H interstitial in 3:1:1 (In:Ga:Zn) amorphous In-Ga-Zn oxide, 168-atom supercell, sample 3 | HISS + transition-state theory with r2SCAN prefactors (remark: a learned potential made the glass; the activation energy is too high, to judge by measurements; corrected for the glass's own relaxation) | common logarithm of the defect's diffusion coefficient in cm² s⁻¹, charge state +1, 100 °C -19.8 | common logarithm of the defect's diffusion coefficient in cm² s⁻¹, charge state +1, 200 °C -15.7 | common logarithm of the defect's diffusion coefficient in cm² s⁻¹, charge state +1, 300 °C -13.0 | common logarithm of the defect's diffusion coefficient in cm² s⁻¹, charge state +1, 400 °C -11.2
unsupported 4-cation-layer ZrO₂ (010) slab cleaved from the monoclinic P21/c phase, clean surface | r2SCAN+rVV10 (remark: not checked against measurements; the film left that phase as it relaxed, and what it became depends on the search) | surface excess energy per unit area relative to the parent crystal, averaged over both sides 1.397 J/m^2 | E_rel (reference: bulk monoclinic P21/c) 584.3 meV per cation | absolute electrostatic potential energy difference between the vacuum regions on either side of the slab 0.00 eV
single interstitial Bi atom in a-SiO₂, ground-state site in each structural model, averaged over models | HSE06 on r2SCAN geometries (remark: not checked against measurements; a learned potential made the glass) | trap level E_t − E_v (3+/2+) 1.33 eV | trap level E_t − E_v (2+/+) 2.39 eV | trap level E_t − E_v (+/0) 3.83 eV | trap level E_t − E_v (0/-) 6.23 eV
one CO molecule on free-standing monolayer h-BN with a triangular nine-atom hole (six B and three N) whose 9 rim atoms each carry one H, in its physisorption well on the way out | r2SCAN+rVV10 | O-C bond length in the molecule 1.136 Å | largest shift in position of a sheet atom 0.02 angstrom | total magnetic moment 0.00 μ_B
N₂ as a molecular interstitial in a low-density model of amorphous InGaZnO₄ at 5.24 g/cm³, total charge 0, nitrogen present as molecular N₂, not bound to any metal atom | r2SCAN (remark: a learned potential made the glass) | length of the N-N bond 1.093 angstrom | wavenumber of the highest harmonic normal mode of the defect in a frozen host 2423 cm⁻¹ | mean atoms-in-molecules (AIM) charge of that nitrogen -0.01 e
rock-salt magnesium monoxide, point defect Co_Mg, q = +1, defect density 1×10²⁰ cm⁻³, without phonon-carrier scattering | PBEsol (partly with r2SCAN force constants) + T-matrix and Boltzmann transport (remark: the same calculation in r2SCAN missed its lab check on dopants that give free carriers) | mean rate of pure mass-difference scattering of phonons by defects at 2 THz 0.24 ns⁻¹ | mean rate of pure mass-difference scattering of phonons by defects at 3 THz 1.7 ns⁻¹ | mean rate of pure mass-difference scattering of phonons by defects at 4 THz 9.3 ns⁻¹ | mean rate of pure mass-difference scattering of phonons by defects at 6 THz 150 ns⁻¹ | mean rate of pure mass-difference scattering of phonons by defects at 8 THz 34 ns⁻¹ | mean rate of pure mass-difference scattering of phonons by defects at 12 THz 17 ns⁻¹
the reaction Ir(MeCp)* → Ir(cyclo[C(CH2)CHCHCHCH])* + H* on Ir(211) | optB88-vdW//rev-vdW-DF2 (remark: this method puts whole depositions too far uphill) | reaction energy with each species adsorbed separately -0.80 eV
Hf0.5Zr0.5O2/SiO2 on Si(001), O atom (bonded to 2 Si at 1.65 to 1.66 Å with an angle of 139°; 2.6 Å from the defect's centre; 2.9 Å into the amorphous SiO2 from the Si/SiO2 interface at the channel's upper face) at an O vacancy (charge 0; 2.2 Å into the amorphous SiO2 from the Si/SiO2 interface at the channel's upper face) in a stack | HSE06 ΔSCF (remark: atoms' shifts narrowly missed their lab check; one small model of the interface) | ΔE_B(O 1s) relative to the average inside the defect-free amorphous SiO₂ on the upper channel surface -0.39 eV
AlN (wurtzite, P6_3mc), -1% biaxial strain in the (0001) plane of the film | r2SCAN+rVV10 (remark: this method missed its lab check) | k_t² 5.2 %
amorphous Ta2O5 with 4.7 OH per nm², reaction O-H* + Ru(EtCp)2 → O-Ru(EtCp)* + EtCpH (Ru(EtCp)2 = bis(ethylcyclopentadienyl)ruthenium) at a full inhibitor layer of trimethoxy(propyl)silane (bound by Si(nPr)(OMe)3 + H* → SiC5H13O2* + CH4O; 1.6 per nm²), less one molecule per cell,, 1.27 nm² cell, gas at 10 Pa | transition-state theory on ωB97M-V//r2SCAN+rVV10 (remark: not checked against measurements; one patch of a glass that a learned potential made; the slab has a lower form; with estimated vibrations) | activation energy from the local Arrhenius slope for gaseous product desorption at 250 °C 1.83 eV | lg(k_des/s⁻¹) for gaseous product desorption, T = 250 °C 2.1
gaseous AlH(OMe)2, name: hydridodimethoxoaluminium | CCSD(T)//ωB97X-D3(BJ) (remark: not checked against measurements) | vertical IE 10.59 eV | IP_ad 9.90 eV
NiAl (nickel monoaluminide) (Pm3̄m, no. 221), (2 1̄ 1)-oriented surface, unreconstructed, vicinal to Al-ended (100), second lowest-energy edge termination in PBEsol at midway chemical potentials, whose least coordinated atom is Ni with 8 neighbours, with 1 fewer Al atom per period than the crystal and its terraces would have | LDA on rescaled PBEsol geometries (remark: not checked against measurements) | specific surface energy (chemical potentials midway between the pure elements' limits) 2.29 J/m^2
short-circuited TiN(111)/Pca2_1-Hf₀.₅Zr₀.₅O₂(001)/TiN(111) heterostructure with each electrode terminated by its Ti plane, 8 cation layers thick, ordered alloy, rock-salt TiN strained to match the film, abrupt interfaces, single domain, polarization referenced to cubic fluorite, 1/2 extra N per outermost cation at the top interface, polarization pointing away from that interface | PBEsol on r2SCAN+rVV10 geometries (remark: not checked against measurements; the film became distorted at an interface; the reference film became distorted at an interface) | ΔΦ_Bn (top interface, vs. stoichiometric interface) 0.27 eV
w-Al₀.₆₇Sc₀.₃₃N:(Be,O) with Be substituting 2.08% of cations and O substituting 2.08% of anions, zero stress, single Al₃₁Sc₁₆BeN₄₇O SQS, monodomain state | PBEsol (remark: not checked against measurements) | elastic stiffness constant C11 286 GPa | elastic stiffness constant C12 142 GPa | elastic stiffness constant C13 127 GPa | elastic stiffness constant C33 180 GPa | elastic stiffness constant C44 95 GPa
bare (111) face of copper, reaction [C4H9S]* + Hf(NMe2)4 → NMe2* + [C4H9S]Hf(NMe2)3 (Hf(NMe2)4 = tetrakis(dimethylamido)hafnium) at a full inhibitor layer of butanethiol (bound by BuSH → C4H9S* + ½ H2; 6.1 per nm²), lateral cell area: 1.48 nm² | rev-vdW-DF2//r2SCAN+rVV10 (remark: not checked against measurements; a surface atom is drawn up, over an unknown barrier; an inhibitor lifts off the surface, over an unknown barrier; includes a rearrangement of the surface; the top may be a constrained point on the way into the layer) | apparent activation energy relative to the separated reactants 2.49 eV
the gas-phase dissociation SnMe3(NCO) → SnMe3 + NCO | PBE0-D3(BJ)//ωB97X-D3(BJ) (remark: not checked against measurements) | 0 K bond dissociation energy 4.13 eV
amorphous In-Ga-Zn-O (In:Ga:Zn = 5:1:3), O atom (bonded to 4 In; to 3 In without the defect; 2.95 Å from the defect) at interstitial H (charge -1; as a hydroxyl; nearest metals In at 2.4 Å, In at 2.6 Å, In at 2.6 Å, Ga at 2.7 Å and In at 3.0 Å) | r2SCAN (remark: not checked against measurements; a learned potential made the glass; the structure isn't a minimum in HSE06; it may ionize in a larger cell; metals trap two of the electrons, and in HSE06 such forms are almost never as stable as charge +1; without the cell's charged background, about 0.2 eV higher per unit of positive charge; with the core hole its sign may differ) | O 1s binding energy shift in the initial-state approximation, relative to the O mean in the pristine film -0.27 eV | change in the atom's initial-state O 1s binding energy on introducing the defect -0.01 eV
polar orthorhombic (Pca2_1) Hf₀.₅Zr₀.₅O₂, Al on 6.25% of cation sites, Sc on 6.25% of cation sites, compensating O vacancies on 3.12% of O sites, 0 GPa, Hf₁₄Zr₁₄Al₂Sc₂O₆₂ quasirandom supercell, single configuration | PBEsol (remark: a more distorted form of the stress-free polar phase is lower) | average low-frequency dielectric constant at constant strain 27.7 | clamped static relative permittivity along a (long axis) 22.0 | b-axis static k value at fixed strain 27.2 | static k value along the polar c axis at fixed strain 33.9
Al₃Nb (niobium trialuminide) (I4/mmm, no. 139), point defect Si_Al, Al sublattice 4d, Strukturbericht D0_22 | r2SCAN (remark: not checked against measurements) | E_f − E_f,min for Si sites, Al-rich limit bounded by zero native defect formation energy 0.00 eV | E_f − E_f,min for Si sites, Nb-rich limit bounded by zero native defect formation energy 0.00 eV | formation energy relative to the most stable Si site, at the midpoint of the chemical potential range 0.00 eV
amorphous Si3N4 with 4.3 NH2 and 4.3 NH per nm², reaction N-H* + SiCl4 → N-SiCl3* + HCl, 1.16 nm² cell, gas at 10 Pa | transition-state theory on optB88-vdW//r2SCAN+rVV10 (remark: r2SCAN+rVV10 missed its lab check on sticking probabilities; its edge-sharing tetrahedra may be unusually reactive; one patch of a glass that a learned potential made; the slab has a lower form) | log10 of the reaction probability at 250 °C -0.3
gaseous Y(SiH3)Cl2, name: dichloro(silyl)yttrium | ωB97M-V//ωB97X-D3(BJ) | proportion of Si 3p character in the vertically ionised molecular orbital 62 % | proportion of H 1s character in the vertically ionised molecular orbital 9 % | proportion of Y 5s character in the vertically ionised molecular orbital 7 % | proportion of Y 4d character in the vertically ionised molecular orbital 7 % | proportion of Si 3s character in the vertically ionised molecular orbital 5 % | fraction of the vertically ionized orbital outside the occupied free-atom shells 6 %
a-SiCN:H with 39 at.% H (modeled as Si₃₆N₂₂C₂₈H₅₄), reaction Si-CH3 + H2 → Si-H + CH4 of one molecule with one Si-CH3 bond, one site picked for a low-lying TS, d(Si–C) = 1.87 Å, attacked Si bound to 2 N + 2 C, leaving C to 3 H + 1 Si, ∠Si–C–X = 109°, 110°, 114° | transition-state theory on r2SCAN+rVV10 (remark: not checked against measurements; the glass is a bond-switching model; other bonds change too; no tunnelling or back reaction) | pre-exponential factor including the ZPE term at 900 °C (log10 of the value in s⁻¹) 9.9
alpha-SnO (P4/nmm), interstitial W, in the growth that favours it most, with chemical potentials relative to the elements of -0.73 eV for W | r2SCAN+rVV10 with HSE06 band edges (remark: an unsure finite-size correction; a lower state may be missing; not checked against measurements) | E_form at the VBM (q = +2) 5.57 eV | E_form at the VBM (q = +1) 4.72 eV | E_form at the VBM (q = 0) 4.94 eV | E_form at the VBM (q = -1) 5.92 eV | formation energy for E_F in the middle of the band gap 4.86 eV
gaseous AlF3(NCMe), NCMe: acetonitrile | PBE0-D3(BJ) | Al-F internuclear separation (center-ligand) 1.653 angstrom | Al-N internuclear separation (center-ligand) 1.975 angstrom | IAO partial charge of the central Al atom 1.63 e | q(Al) of the central atom from Bader analysis 2.58 e
ZrO₂ + 6.25 at.% Y (cation basis), orthorhombic Pbca, antipolar, with 1.56% of O sites empty to balance the dopant charge, ε_xx = ε_yy = -3% referred to the polar phase's (111) plane, this phase's own lowest-energy orientation, one SQS realization, Zr₃₀Y₂O₆₃ | r2SCAN+rVV10 | effective number of nearest neighbors of Y 6.4 | average bond length of Y 2.229 angstrom | effective number of nearest neighbors of Zr 6.7 | average bond length of Zr 2.125 angstrom | effective number of nearest neighbors of O 3.4 | average bond length of O 2.128 angstrom
gas-phase ion-pair formation e⁻ + Si(NMe2)(OEt) → Si(OEt)⁺ + NMe2⁻ + e⁻ | PBE0-D3(BJ)//ωB97X-D3(BJ) (remark: not checked against measurements) | 0 K thermochemical limit for the reaction 9.63 eV
the reaction AlH2(acac)* → AlH2* + acac* on Al-terminated RuAl(100), acac: acetylacetonate | harmonic transition-state theory on rev-vdW-DF2 (remark: this method missed its lab check on barriers; an earlier saddle may be higher) | log10(k_f/s⁻¹) at 200 °C -1.4 | log10(k_f/s⁻¹) at 300 °C 1.6 | log10(k_f/s⁻¹) at 400 °C 3.7 | 300 °C reverse rate constant per site at unit coverages, log10(k/s⁻¹) 9.6 | common logarithm of the reaction probability per molecule striking the surface from the gas at 300 °C 0.0
MoC (P-6m2), neutral Mo vacancy, removed Mo referred to the pure element | RPBE on rescaled r2SCAN geometries (remark: not checked against measurements) | E_f 5.55 eV
HfCp(NMe2)3 adsorbed on Si(100)-(2×1), with one Cl on each dimer atom, coverage 0.85 per nm², intact | r2SCAN+rVV10 (remark: the gap nearly closes, so it's sensitive to the cell and method) | distortion energy of the surface on adsorption 0.01 eV | deformation energy of the adsorbate 0.03 eV | interaction energy of the deformed adsorbate and surface -0.63 eV | non-local dispersion part of the adsorption energy -0.49 eV
polar orthorhombic Hf₀.₅Zr₀.₅O₂ (space group Pca2₁), at zero stress, one Hf₁₆Zr₁₆O₆₄ SQS realization, spatially uniform switching, roles of polar and spacer layers exchanged | r2SCAN+rVV10 | average displacement of the anions with respect to the cations 0.574 angstrom | Z* of an anion averaged over its travel -1.96 e
amorphous In-Zn oxide (In:Zn = 1:1), In atom (bonded to 6 O; 3.35 Å from the defect) at an O vacancy holding one H (charge -1; as H on metal; the missing O was bonded to 2 In and 1 Zn; nearest metals In at 1.6 Å, In at 1.8 Å, Zn at 2.3 Å, In at 3.2 Å and In at 3.3 Å) | r2SCAN (remark: such values missed their lab check, which had only other elements; a learned potential made the glass; the structure isn't a minimum in HSE06; it may ionize in a larger cell; metals trap two of the electrons, and in HSE06 such forms are almost never as stable as charge +1) | ¹¹⁵In quadrupole coupling C_Q (eQV_zz/h) -164 MHz | EFG tensor asymmetry 0.71
gaseous Sn(NMe2)⁻, triplet, anion of: (dimethylamido)tin | PBE0-D3(BJ)//ωB97X-D3(BJ) (remark: the singlet is spin-contaminated, so the true gap is probably about twice this) | triplet-to-singlet electronic energy change 0.17 eV